Calculated properties

La3O4I (space group P4/mmm) | r²SCAN+rVV10 | ΔHf -3.5 eV atom⁻¹